[PBEsol] FeCo3Ni3 (space group R3m), (11-20) surface, 4.9 Å film: mean distance to the closest neighbouring atom = 2.356 angstrom, extent of the slab's atomic coordinates along the surface normal = 3.720 angstrom, minimum interatomic distance = 2.341 angstrom
[PBEsol] monoclinic InGaSSe(100) surface (space group P2/m), 18.9 Å thick layer: mean distance to the closest neighbouring atom = 2.440 angstrom, extent of the slab's atomic coordinates along the surface normal = 18.66 angstrom, minimum interatomic distance = 2.364 angstrom
[r²SCAN+D3(BJ)] rhombohedral TiSTe (space group R3̄m), two-dimensional crystal, 3L: mean distance to the closest neighbouring atom = 2.528 angstrom, thickness excluding van der Waals radii = 15.80 angstrom, mean layer spacing = 6.362 angstrom
[r2SCAN] tetragonal HfTi₃Mn₂(110) surface (space group P4/mmm), 8.5 Å thick layer: mean distance to the closest neighbouring atom = 2.509 angstrom, extent of the slab's atomic coordinates along the surface normal = 6.497 angstrom, minimum interatomic distance = 2.393 angstrom
[r2SCAN] tetragonal CaY₄Rh₅(110) surface (space group P4/mmm), 7.2 Å thick layer: mean distance to the closest neighbouring atom = 2.854 angstrom, extent of the slab's atomic coordinates along the surface normal = 5.092 angstrom, minimum interatomic distance = 2.707 angstrom
[HSE06] tetragonal Fr₂MgF₄(100) surface (space group I4/mmm), 4.2 Å thick layer: mean distance to the closest neighbouring atom = 2.237 angstrom, extent of the slab's atomic coordinates along the surface normal = 3.411 angstrom, minimum interatomic distance = 1.925 angstrom
[r2SCAN] trigonal Nb₂Ru(101̄0) surface (space group P3̄m1), 15.6 Å thick layer: mean distance to the closest neighbouring atom = 2.670 angstrom, extent of the slab's atomic coordinates along the surface normal = 14.21 angstrom, minimum interatomic distance = 2.498 angstrom
[PBEsol] MgZnIn, (112̄0)-oriented film, thickness ≈ 9 Å, Al substituted for the outermost In: mean distance to the closest neighbouring atom = 2.760 angstrom, thickness excluding van der Waals radii = 7.061 angstrom, nearest-neighbor distance between a substituted site and the rest of the film = 2.586 angstrom